gas-phase reaction ScCp2(OiPr) → ScCp2 + OiPr
functional: a collision-limit estimate on ωB97M(2)//PBE0-D3(BJ)
remark: not checked against measurements
maximum possible log10 k∞ at 200 °C, k∞ in s⁻¹: -30.7
maximum possible log10 k∞ at 300 °C, k∞ in s⁻¹: -21.8
maximum possible log10 k∞ at 400 °C, k∞ in s⁻¹: -15.6

gas-phase reaction [Ag(NEtMe)]2 → 2 Ag(NEtMe)
functional: a collision-limit estimate on r2SCAN-D4//PBE0-D3(BJ)
remark: not checked against measurements
maximum possible log10 k∞ at 200 °C, k∞ in s⁻¹: -1.0
maximum possible log10 k∞ at 300 °C, k∞ in s⁻¹: 2.7
maximum possible log10 k∞ at 400 °C, k∞ in s⁻¹: 5.3

gas-phase reaction AlMe2(OtBu) → AlMe2 + OtBu
functional: a collision-limit estimate on CCSD(T)//PBE0-D3(BJ)
remark: not checked against measurements
maximum possible log10 k∞ at 200 °C, k∞ in s⁻¹: -36.2
maximum possible log10 k∞ at 300 °C, k∞ in s⁻¹: -26.5
maximum possible log10 k∞ at 400 °C, k∞ in s⁻¹: -19.7

the gas-phase reaction MgCp(vinyl) → MgCp + vinyl
functional: a collision-limit estimate on ωB97M-V//PBE0-D3(BJ)
remark: not checked against measurements
maximum possible log10 k∞ at 200 °C, k∞ in s⁻¹: -17.0
maximum possible log10 k∞ at 300 °C, k∞ in s⁻¹: -10.9
maximum possible log10 k∞ at 400 °C, k∞ in s⁻¹: -6.6

the gas-phase reaction Ta(vinyl)F4 → TaF4 + vinyl
functional: a collision-limit estimate on CCSD(T)//PBE0-D3(BJ)
remark: not checked against measurements
maximum possible log10 k∞ at 200 °C, k∞ in s⁻¹: -17.0
maximum possible log10 k∞ at 300 °C, k∞ in s⁻¹: -10.7
maximum possible log10 k∞ at 400 °C, k∞ in s⁻¹: -6.3

gas-phase reaction Hf(NMe2)(OMe)3 → Hf(NMe2)(OMe)2 + OMe
functional: a collision-limit estimate on PBE0-D3(BJ)
remark: not checked against measurements
maximum possible log10 k∞ at 200 °C, k∞ in s⁻¹: -32.4
maximum possible log10 k∞ at 300 °C, k∞ in s⁻¹: -23.5
maximum possible log10 k∞ at 400 °C, k∞ in s⁻¹: -17.2

the gas-phase reaction SiMe3(Me-amd) → SiMe2(Me-amd) + Me, Me-amd: N,N'-dimethylacetamidinato
functional: a collision-limit estimate on PBE0-D3(BJ)
remark: not checked against measurements
maximum possible log10 k∞ at 200 °C, k∞ in s⁻¹: -18.6
maximum possible log10 k∞ at 300 °C, k∞ in s⁻¹: -12.1
maximum possible log10 k∞ at 400 °C, k∞ in s⁻¹: -7.5

gas-phase reaction TaH2 → TaH + H
functional: a collision-limit estimate on CCSD(T)//PBE0-D3(BJ)
remark: not checked against measurements; spin-orbit coupling is treated only roughly; a ground state's spin is unsure; the program warned about an electronic state
maximum possible log10 k∞ at 200 °C, k∞ in s⁻¹: -16.6
maximum possible log10 k∞ at 300 °C, k∞ in s⁻¹: -11.0
maximum possible log10 k∞ at 400 °C, k∞ in s⁻¹: -7.1

the gas-phase reaction Ru(CO)4(N2) → Ru(CO)3(N2) + CO
functional: a collision-limit estimate on CCSD(T)//PBE0-D3(BJ)
remark: not checked against measurements
maximum possible log10 k∞ at 200 °C, k∞ in s⁻¹: 6.8
maximum possible log10 k∞ at 300 °C, k∞ in s⁻¹: 8.8
maximum possible log10 k∞ at 400 °C, k∞ in s⁻¹: 10.2

gas-phase reaction ZrPh4 → ZrPh3 + Ph
functional: a collision-limit estimate on PBE0-D3(BJ)
remark: not checked against measurements
maximum possible log10 k∞ at 200 °C, k∞ in s⁻¹: -18.4
maximum possible log10 k∞ at 300 °C, k∞ in s⁻¹: -11.7
maximum possible log10 k∞ at 400 °C, k∞ in s⁻¹: -7.0

gas-phase reaction GaCl(OiPr)2 → GaCl(OiPr) + OiPr
functional: a collision-limit estimate on CCSD(T)//PBE0-D3(BJ)
remark: not checked against measurements
maximum possible log10 k∞ at 200 °C, k∞ in s⁻¹: -22.6
maximum possible log10 k∞ at 300 °C, k∞ in s⁻¹: -15.2
maximum possible log10 k∞ at 400 °C, k∞ in s⁻¹: -9.9

gas-phase reaction LaCl3(NMe3) → LaCl3 + NMe3
functional: a collision-limit estimate on CCSD(T)//PBE0-D3(BJ)
remark: not checked against measurements
maximum possible log10 k∞ at 200 °C, k∞ in s⁻¹: 2.4
maximum possible log10 k∞ at 300 °C, k∞ in s⁻¹: 5.2
maximum possible log10 k∞ at 400 °C, k∞ in s⁻¹: 7.3

gas-phase reaction HfCl4 → HfCl3 + Cl
functional: a collision-limit estimate on PBE0-D3(BJ)
remark: not checked against measurements
maximum possible log10 k∞ at 200 °C, k∞ in s⁻¹: -37.8
maximum possible log10 k∞ at 300 °C, k∞ in s⁻¹: -28.2
maximum possible log10 k∞ at 400 °C, k∞ in s⁻¹: -21.5

gas-phase reaction [ScF3]2 → 2 ScF3
functional: a collision-limit estimate on PBE0-D3(BJ)
remark: not checked against measurements
maximum possible log10 k∞ at 200 °C, k∞ in s⁻¹: -7.2
maximum possible log10 k∞ at 300 °C, k∞ in s⁻¹: -2.7
maximum possible log10 k∞ at 400 °C, k∞ in s⁻¹: 0.4

gas-phase reaction SnCl(NH2)3 → Sn(NH2)3 + Cl
functional: a collision-limit estimate on ωB97M(2)//PBE0-D3(BJ)
remark: not checked against measurements
maximum possible log10 k∞ at 200 °C, k∞ in s⁻¹: -25.8
maximum possible log10 k∞ at 300 °C, k∞ in s⁻¹: -18.4
maximum possible log10 k∞ at 400 °C, k∞ in s⁻¹: -13.1

gas-phase reaction GeHBr3 → GeBr3 + H
functional: a collision-limit estimate on CCSD(T)//PBE0-D3(BJ)
remark: not checked against measurements
maximum possible log10 k∞ at 200 °C, k∞ in s⁻¹: -18.7
maximum possible log10 k∞ at 300 °C, k∞ in s⁻¹: -12.5
maximum possible log10 k∞ at 400 °C, k∞ in s⁻¹: -8.1

gas-phase reaction Co(tBu-dad)2 → Co(tBu-dad) + tBu-dad, tBu-dad: 1,4-di-tert-butyl-1,4-diazabutadiene
functional: a collision-limit estimate on PBE0-D3(BJ)
remark: not checked against measurements; a ground state's spin is unsure
maximum possible log10 k∞ at 200 °C, k∞ in s⁻¹: -16.2
maximum possible log10 k∞ at 300 °C, k∞ in s⁻¹: -9.6
maximum possible log10 k∞ at 400 °C, k∞ in s⁻¹: -5.1

gas-phase reaction CdI → Cd + I
functional: a collision-limit estimate on r2SCAN-D4//PBE0-D3(BJ)
remark: not checked against measurements
maximum possible log10 k∞ at 200 °C, k∞ in s⁻¹: 0.9
maximum possible log10 k∞ at 300 °C, k∞ in s⁻¹: 3.2
maximum possible log10 k∞ at 400 °C, k∞ in s⁻¹: 4.7

gas-phase reaction NH3 → NH2 + H
functional: a collision-limit estimate on ωB97M-V//PBE0-D3(BJ)
remark: not checked against measurements
maximum possible log10 k∞ at 200 °C, k∞ in s⁻¹: -32.7
maximum possible log10 k∞ at 300 °C, k∞ in s⁻¹: -24.0
maximum possible log10 k∞ at 400 °C, k∞ in s⁻¹: -17.9

the gas-phase reaction Zr(OMe)4(NH2Me) → Zr(OMe)4 + MeNH2
functional: a collision-limit estimate on ωB97M(2)//PBE0-D3(BJ)
remark: not checked against measurements
maximum possible log10 k∞ at 200 °C, k∞ in s⁻¹: 10.2
maximum possible log10 k∞ at 300 °C, k∞ in s⁻¹: 11.4
maximum possible log10 k∞ at 400 °C, k∞ in s⁻¹: 12.2

gas-phase reaction GaH2(NHMe) → GaH2 + NHMe
functional: a collision-limit estimate on r2SCAN-D4//PBE0-D3(BJ)
remark: not checked against measurements
maximum possible log10 k∞ at 200 °C, k∞ in s⁻¹: -19.1
maximum possible log10 k∞ at 300 °C, k∞ in s⁻¹: -12.6
maximum possible log10 k∞ at 400 °C, k∞ in s⁻¹: -8.0

gas-phase reaction SnCl3(OtBu) → SnCl3 + OtBu
functional: a collision-limit estimate on PBE0-D3(BJ)
remark: not checked against measurements
maximum possible log10 k∞ at 200 °C, k∞ in s⁻¹: -12.6
maximum possible log10 k∞ at 300 °C, k∞ in s⁻¹: -6.9
maximum possible log10 k∞ at 400 °C, k∞ in s⁻¹: -3.0

gas-phase reaction [Mg(SiMe3)2]2 → 2 Mg(SiMe3)2
functional: a collision-limit estimate on ωB97M-V//PBE0-D3(BJ)
remark: not checked against measurements; at the collision or kT/h limit
maximum possible log10 k∞ at 400 °C, k∞ in s⁻¹: 13.1

gas-phase reaction GeH2Cl2 → GeHCl2 + H
functional: a collision-limit estimate on ωB97M-V//PBE0-D3(BJ)
remark: not checked against measurements
maximum possible log10 k∞ at 200 °C, k∞ in s⁻¹: -19.7
maximum possible log10 k∞ at 300 °C, k∞ in s⁻¹: -13.3
maximum possible log10 k∞ at 400 °C, k∞ in s⁻¹: -8.7

gas-phase reaction Be(OMe)2 → Be(OMe) + OMe
functional: a collision-limit estimate on r2SCAN-D4//PBE0-D3(BJ)
remark: not checked against measurements
maximum possible log10 k∞ at 200 °C, k∞ in s⁻¹: -35.3
maximum possible log10 k∞ at 300 °C, k∞ in s⁻¹: -26.1
maximum possible log10 k∞ at 400 °C, k∞ in s⁻¹: -19.7

gas-phase reaction PH2Et → PH2 + Et
functional: a collision-limit estimate on r2SCAN-D4//PBE0-D3(BJ)
remark: not checked against measurements
maximum possible log10 k∞ at 200 °C, k∞ in s⁻¹: -9.8
maximum possible log10 k∞ at 300 °C, k∞ in s⁻¹: -4.7
maximum possible log10 k∞ at 400 °C, k∞ in s⁻¹: -1.2

gas-phase reaction MoCl5(NCMe) → MoCl5 + MeCN, NCMe: acetonitrile
functional: a collision-limit estimate on CCSD(T)//PBE0-D3(BJ)
remark: not checked against measurements
maximum possible log10 k∞ at 200 °C, k∞ in s⁻¹: 11.1
maximum possible log10 k∞ at 300 °C, k∞ in s⁻¹: 12.3
maximum possible log10 k∞ at 400 °C, k∞ in s⁻¹: 13.1

gas-phase reaction SnF4(NMe3) → SnF4 + NMe3
functional: a collision-limit estimate on CCSD(T)//PBE0-D3(BJ)
remark: not checked against measurements
maximum possible log10 k∞ at 200 °C, k∞ in s⁻¹: 2.6
maximum possible log10 k∞ at 300 °C, k∞ in s⁻¹: 5.4
maximum possible log10 k∞ at 400 °C, k∞ in s⁻¹: 7.3

gas-phase reaction BiMe2(NEtMe) → BiMe2 + NEtMe
functional: a collision-limit estimate on ωB97M-V//PBE0-D3(BJ)
remark: not checked against measurements
maximum possible log10 k∞ at 200 °C, k∞ in s⁻¹: 0.8
maximum possible log10 k∞ at 300 °C, k∞ in s⁻¹: 4.0
maximum possible log10 k∞ at 400 °C, k∞ in s⁻¹: 6.3

gas-phase reaction [Ga(OSiMe3)3]2 → 2 Ga(OSiMe3)3
functional: a collision-limit estimate on ωB97M(2)//PBE0-D3(BJ)
remark: not checked against measurements
maximum possible log10 k∞ at 200 °C, k∞ in s⁻¹: -3.9
maximum possible log10 k∞ at 300 °C, k∞ in s⁻¹: 0.6
maximum possible log10 k∞ at 400 °C, k∞ in s⁻¹: 3.8

the gas-phase reaction PMe2(SiMe3) → PMe2 + SiMe3
functional: a collision-limit estimate on PBE0-D3(BJ)
remark: not checked against measurements
maximum possible log10 k∞ at 200 °C, k∞ in s⁻¹: -12.7
maximum possible log10 k∞ at 300 °C, k∞ in s⁻¹: -7.2
maximum possible log10 k∞ at 400 °C, k∞ in s⁻¹: -3.3

the gas-phase reaction SiCl2(PH3) → SiCl2 + PH3
functional: a collision-limit estimate on ωB97M(2)//PBE0-D3(BJ)
remark: not checked against measurements; at the collision or kT/h limit
maximum possible log10 k∞ at 200 °C, k∞ in s⁻¹: 13.0
maximum possible log10 k∞ at 300 °C, k∞ in s⁻¹: 13.1
maximum possible log10 k∞ at 400 °C, k∞ in s⁻¹: 13.1